Computed values

crystal; system; theory; remark; C_Q(¹¹⁵In) [MHz]; EFG tensor asymmetry
amorphous InGaZnO4; "In atom (bonded to 5 O; 2.85 Å from the defect) at interstitial H (charge -1; as a hydroxyl; nearest metals Zn at 2.4 Å, Zn at 2.6 Å, In at 2.8 Å, In at 2.8 Å and In at 2.9 Å)"; DFT (r2SCAN); "such values missed their lab check, which had only other elements; a learned potential made the glass; it may ionize in a larger cell; metals trap two of the electrons, and in HSE06 such forms are almost never as stable as charge +1"; -277; 0.81